rev-vdW-DF2 predicts that the reaction RhCl3* → RhCl2* + Cl* on Rh(111) precovered with 15.9 Zn per nm² (1.01 nm² cell) (remark: this method missed its lab check on clean surfaces' barriers; no saddle, as the path falls straight to the products; a reactant or product has no intact minimum) has an energy of the proposed path's top relative to the gas-phase reactant of -1.75 eV.

PBE0-D3(BJ)//ωB97X-D3(BJ) predicts that the gas-phase dissociative ionization e⁻ + Ti(SiH3)(NMe2)3 → Ti(NMe2)3 + SiH3⁺ + 2 e⁻ (remark: not checked against measurements) has a thermochemical threshold energy at 0 K of 10.64 eV.